DFT results

- the gas-phase dissociation NtBu → (CH3)2CN + CH3, parent molecule: tert-butylnitrene: B2GP-PLYP-D3(BJ)//ωB97X-D3(BJ) (remark: not checked against measurements) dissociation energy at 0 K 0.69 eV
- bare Ru(0001) surface, C atom (bonded to H, 2 C and Mg; one of 2 alike) of intact adsorbed MgCp2, θ = 0.99 nm⁻²: RPBE ΔSCF on r²SCAN+rVV10 geometries (remark: not checked against measurements; partly dissociated, with a bond stretched by over 18%) core-level C 1s binding-energy shift (relative to C bonded to H, 2 C and Mg in gaseous MgCp2, after adding the adsorbate-free surface's work function) -0.64 eV
- the aqueous cleavage of the Si-O bond of Si(C2H5)(OH)2-OSiH3 (a cluster model of a low-k film or a silane's monolayer) by OH⁻, 3 further explicit waters, etchant at 1 mol/L, associative path: ωB97M-V/SMD//B3LYP-D4 (remark: this method missed its lab check; the change with temperature is unreliable) Gibbs free energy of activation ΔG‡ at 80 °C for the greatest climb from the reactants or any previously reached minimum 68.5 kJ mol⁻¹, log10 of the per-bond transition state theory rate in s⁻¹ at 80 °C in 1 M etchant 2.7
- the reaction WCl5* + Zn* → WCl4* + ZnCl* on W(110): optB88-vdW//rev-vdW-DF2 (remark: this method puts whole depositions too far uphill) energy change of the surface reaction, each species adsorbed on its own -0.37 eV
- cubic BP, point defect Mg_B, net charge -1 e: HSE06 hybrid DFT Mg–P interatomic distance (4 closest P neighbours) 2.25 angstrom, Mg–P stretching force constant for the 4 nearest P neighbors 12.9 eV/Å²
- ZrO₂ in the tetragonal P42/nmc structure with Ba replacing 6.25% of the cations, charge-balanced by vacancies on 3.12% of the O sites, coherent with the (111) plane of the polar phase at 0% biaxial strain, in its own most stable orientation, one SQS supercell (Zr₃₀Ba₂O₆₂): HSE06 on r²SCAN+rVV10 geometries (remark: not checked against measurements; the tetragonal cell is distorted, and is tetragonal only on average) calculated band gap Eg (counting any defect levels) 5.21 eV
- bare Ir(111) surface, C atom (in C6H18HfN3; bonded to 3 H and N; C-N 1.45 Å) of the adsorbed product of the step Hf(NMe2)4 → Hf(NMe2)3* + NMe2*, θ = 0.98 nm⁻²: r²SCAN ΔSCF on r²SCAN+rVV10 geometries (remark: not checked against measurements; the product may have lower forms; the hole is probably overscreened in this small cell) C 1s core-level shift (CLS) referenced to C with 3 H and one N as neighbors in the free Hf(NMe2)4 molecule, with the adsorbate-free substrate's work function added 0.21 eV, final-state (screening) part of the C 1s shift (relative to C bonded to 3 H and N in gaseous Hf(NMe2)4, after adding the adsorbate-free surface's work function) -1.61 eV
- Mn(CO)₂ + I⁺ + 2e⁻ channel in the electron ionization of gas-phase MnI(CO)₂: ωB97M-V//ωB97X-D3(BJ) (remark: not checked against measurements; includes a large, rough spin-orbit shift) reaction threshold energy from thermochemistry at 0 K 13.56 eV
- amorphous Ga2O3, O atom (bonded to 3 Ga; to 4 Ga without the defect; 2.62 Å from the defect) at interstitial H (charge -1; as H on metal; nearest metals Ga at 1.6 Å, Ga at 2.3 Å, Ga at 2.6 Å, Ga at 2.7 Å and Ga at 3.1 Å): r2SCAN meta-GGA (remark: such values missed their lab check; a learned potential made the glass; usually not the lowest form at this charge; includes a lasting rearrangement of the glass) ¹⁷O C_Q 4.59 MHz, EFG asymmetry parameter η 0.64
- a-InGaZnO (In:Ga:Zn = 3:1:2), O atom (neighbours Zn at 1.94 Å (which has 3 O), Zn at 1.97 Å (4 O), Zn at 1.99 Å (4 O), Zn at 2.00 Å (4 O); 3.18 Å from the defect) at an O vacancy (charge 0; the missing O was bonded to 1 In, 1 Ga and 2 Zn; nearest metals Ga at 1.8 Å, Zn at 1.9 Å, Zn at 2.4 Å, In at 2.5 Å and In at 3.4 Å), spectral broadening 1 eV, measured ZnO peak used as the energy calibration standard: r²SCAN with half a core hole (remark: such values missed their lab check; a learned potential made the glass) O K-edge onset energy (σ = 0.25 Mb) 531.64 eV, centroid energy of the O K-edge absorption spectrum between 528 and 548 eV 538.71 eV, energy of the 1st of 2 peaks in the oxygen K-edge X-ray absorption spectrum 536.8 eV, E_peak (O K-edge XAS, 2nd of 2 peaks) 541.2 eV
- monoclinic (P21/c) HfO2 with Ba on 3.12% of the cation sites and compensating vacancies on 1.56% of the O sites, stress-free, one quasi-random Hf31BaO63 cell: HSE06 on r²SCAN+rVV10 geometries (remark: not checked against measurements) calculated band gap Eg (counting any defect levels) 5.66 eV
- the aqueous cleavage of the Si-N bond of SiF3-N(SiH3)2 (a cluster model of silicon nitride) by HF with H3O⁺, 3 further explicit waters, etchant at 1 mol/L, its parts already together, associative path: ωB97M-V/SMD//B3LYP-D4 (remark: this method missed its lab check) electronic energy ΔE of the prereaction complex referenced to the free reactants -30.4 kJ mol⁻¹, ΔEel(separated reactants → TS1, Si–F formation + H transfer) -25.9 kJ mol⁻¹, ΔE_elec of the first intermediate (adduct) vs. separated reactants -55.6 kJ mol⁻¹, relative electronic energy of TS2 (H transfer, separated reactants as zero) -37.8 kJ mol⁻¹, E_elec rel. to isolated reactants (2nd intermediate, adduct) -69.8 kJ mol⁻¹, electronic energy change from the separated reactants to transition state 3 (Si-N bond dissociation) -48.6 kJ mol⁻¹
- gaseous Ge(SiH3), name: (silyl)germanium: binary-encounter-Bethe (BEB) theory on Hartree-Fock orbitals with an ωB97M-V threshold (remark: not checked against measurements) total electron impact ionisation cross-section at 50 eV 9.20 Å², total electron impact ionisation cross-section at 70 eV 8.87 Å², total electron impact ionisation cross-section at 100 eV 7.98 Å², total electron impact ionisation cross-section at 200 eV 5.66 Å², total electron impact ionisation cross-section at 500 eV 3.05 Å², total electron impact ionisation cross-section at 1000 eV 1.78 Å²
- wurtzite AlN [P6₃mc], Sc_Al–Hᵢ pair, charge -1, Cs symmetry, local vibrational mode: the highest of 3, mainly a stretch of Sc-H: RPBE at r²SCAN's lattice harmonic frequency ω 1715 cm-1
- vacuum-separated HfO₂ (110) slab containing 8 cation planes and constructed from the non-centrosymmetric orthorhombic structure (space group Pca2_1), unpassivated surfaces, 2×1 lateral cell, c as the polar axis: one-shot HSE06 on r²SCAN+rVV10 orbitals and geometries (remark: not checked against measurements) surface energy (mean of both faces) 1.66 J m-2, energy with respect to the bulk monoclinic (P21/c) phase 545.7 meV per cation, bulk energy difference ΔE, parent phase minus monoclinic (P21/c) phase 71.9 meV per cation
- gas-phase dissociative ionization e⁻ + GeMe4 → GeMe3⁺ + CH3 + 2 e⁻: ωB97M-V//ωB97X-D3(BJ) (remark: not checked against measurements) reaction threshold energy from thermochemistry at 0 K 9.68 eV